PdPt2Zn3 (P4/mmm) was studied in DFT-r2SCAN, where its enthalpy of formation equals -0.62 eV atom⁻¹.

Within r2SCAN shifted to the HSE06 gap + spin-orbit coupling, triclinic Rb2USi4O12 (P-1, No. 2) is found to have a photon energy at which the direct absorption coefficient reaches 1 μm⁻¹ of 5.05 eV, a calculated absorption onset relative to the band gap of 0.49 eV, a photon energy at which the direct absorption coefficient reaches 10 μm⁻¹ of 6.19 eV, a direct-transition absorption coefficient α(589 nm) of 0.00 per μm and an ideal solar cell efficiency for a 0.5 μm thick absorber with direct absorption only of 0.0 %.

tetragonal ZrPS (P4/nmm, No. 129) was studied in DFT-r2SCAN, where its λ_dip (reflectance) equals 470 nm and its reflectivity at the bottom of the spectral dip equals 37 %.

Within r2SCAN+rVV10, monoclinic RbAlP2Se7 (C2, No. 5) is found to have a density-of-states mass of conduction electrons of 1.1 m_e, a N_C (300 K) of 2.7e+19 cm^-3, a splitting between the lowest and second-lowest conduction bands of 0.47 eV, a hole mass of 1.2 m_e, a valence-band density-of-states effective mass of 2.4 m_e and a N_v at 300 K of 9.4e+19 cm^-3.